{"compound": "Nb4WSi3", "space_group": "I4/mcm", "method": "DFT (r2SCAN)", "incompressibility [GPa]": 220}
{"compound": "tetragonal titanium tetrafluoride (TiF4)", "space_group": "No. 88", "method": "r²SCAN+U+rVV10", "incompressibility [GPa]": 29}
{"compound": "trigonal Bi5Pt3Se", "space_group": "No. 157", "method": "r²SCAN+D4", "incompressibility [GPa]": 49}
{"compound": "hexagonal InPtY", "space_group": "No. 189", "method": "DFT (r2SCAN)", "incompressibility [GPa]": 110}
{"compound": "K2BaGaTaN4", "space_group": "Pnna", "method": "DFT (PBEsol)", "incompressibility [GPa]": 57}
{"compound": "orthorhombic SnCdSe2", "space_group": "No. 62", "method": "DFT (r2SCAN)", "incompressibility [GPa]": 28}
{"compound": "orthorhombic GaKOS", "space_group": "No. 63", "method": "r²SCAN+rVV10", "incompressibility [GPa]": 44}
{"compound": "rhombohedral Al5NiCo3Mn", "space_group": "No. 160", "method": "DFT (r2SCAN)", "incompressibility [GPa]": 162}
{"compound": "Zn17Ti15N32", "space_group": "P1", "method": "DFT (r2SCAN)", "incompressibility [GPa]": 167}
{"compound": "hexagonal Nb2CSe2", "space_group": "No. 186", "method": "r²SCAN+rVV10", "incompressibility [GPa]": 72}
{"compound": "rhombohedral Rh2Zr4B11", "space_group": "No. 166", "method": "DFT (r2SCAN)", "incompressibility [GPa]": 251}
{"compound": "NaAlTe2", "space_group": "R3", "method": "r²SCAN+rVV10", "incompressibility [GPa]": 13}
{"compound": "cubic Ni6MoSi", "space_group": "No. 225", "method": "DFT (r2SCAN)", "incompressibility [GPa]": 239}
{"compound": "triclinic HfBi12O20", "space_group": "No. 1", "method": "DFT (r2SCAN)", "incompressibility [GPa]": 39}
{"compound": "orthorhombic Ga2CuCoY2", "space_group": "No. 26", "method": "DFT (r2SCAN)", "incompressibility [GPa]": 84}
{"compound": "CuAu-ordered CuAlSe2", "space_group": "P-4m2", "method": "r²SCAN+rVV10", "incompressibility [GPa]": 76, "expt.": "CuAlSe2 (chalcopyrite, I-42d): bulk modulus = 84 GPa"}
{"compound": "hexagonal platinum (Pt)", "space_group": "No. 194", "method": "DFT (LDA)", "incompressibility [GPa]": 307, "expt.": "Pt (Fm-3m): bulk modulus = 279 GPa"}
{"compound": "orthorhombic NbSi", "space_group": "No. 62", "method": "DFT (r2SCAN)", "incompressibility [GPa]": 197}
{"compound": "LiYMgBN3", "space_group": "P3m1", "method": "DFT (r2SCAN)", "incompressibility [GPa]": 117}
{"compound": "monoclinic Mo3NbO11", "space_group": "No. 11", "method": "r²SCAN+U+rVV10", "incompressibility [GPa]": 54}
{"compound": "RbGaS2", "space_group": "C2/c", "method": "r²SCAN+rVV10", "incompressibility [GPa]": 35}
{"compound": "Ba2Sc2O5", "space_group": "Pc", "method": "DFT (r2SCAN)", "incompressibility [GPa]": 104}
{"compound": "cubic Pt3Mg2B", "space_group": "No. 212", "method": "DFT (r2SCAN)", "incompressibility [GPa]": 178}
{"compound": "LiBeB5As", "space_group": "Cmce", "method": "r²SCAN+rVV10", "incompressibility [GPa]": 139}
{"compound": "orthorhombic ZnCu2Ca2SrSi3", "space_group": "No. 63", "method": "DFT (LDA)", "incompressibility [GPa]": 70}
{"compound": "monoclinic CoCa3As4O14", "space_group": "No. 5", "method": "r²SCAN+U", "incompressibility [GPa]": 94}
{"compound": "monoclinic HoLiO2", "space_group": "No. 14", "method": "DFT (r2SCAN)", "incompressibility [GPa]": 117}
{"compound": "monoclinic WNa3Cs2As3Se", "space_group": "No. 14", "method": "DFT (r2SCAN)", "incompressibility [GPa]": 14}
{"compound": "Cs4MgAl3Si4", "space_group": "P-42m", "method": "DFT (r2SCAN)", "incompressibility [GPa]": 16}
{"compound": "orthorhombic GaTlO3", "space_group": "No. 62", "method": "DFT (r2SCAN)", "incompressibility [GPa]": 188}
{"compound": "monoclinic TiHf5N5", "space_group": "No. 12", "method": "DFT (r2SCAN)", "incompressibility [GPa]": 247}
{"compound": "CoMn3Mo2N6", "space_group": "R3m", "method": "DFT (r2SCAN)", "incompressibility [GPa]": 247}